r2SCAN gives tetragonal Ti2CN (I4_1/amd, No. 141) a spin polarisation of the current, negative for the minority spin of 0.0 %. r2SCAN+rVV10 predicts that orthorhombic Y3Pb2Ge3 (Cmcm, No. 63) has a spin polarisation of the current, negative for the minority spin of 0.0 %, a root-mean-square Fermi velocity of 5.24 10⁵ m/s, a lowest plasma frequency of any direction of 1.75 eV, a resistivity times mean free path of 20.7 10⁻¹⁶ Ω m², a resistivity times mean free path, along the best axis of 11.7 10⁻¹⁶ Ω m² and a resistivity times mean free path, along the worst axis of 67.3 10⁻¹⁶ Ω m². r2SCAN predicts that orthorhombic TaSi (Cmcm, No. 63) has a spin polarisation of the current, negative for the minority spin of 0.0 %, a lowest plasma frequency of any direction of 4.93 eV, a highest plasma frequency of any direction of 7.19 eV, a resistivity times mean free path of 9.7 10⁻¹⁶ Ω m², a resistivity times mean free path, along the best axis of 6.2 10⁻¹⁶ Ω m² and a resistivity times mean free path, along the worst axis of 14.3 10⁻¹⁶ Ω m². r2SCAN predicts that hexagonal Y2Cu2I (P-6m2, No. 187) has a spin polarisation of the current, negative for the minority spin of 0.0 %.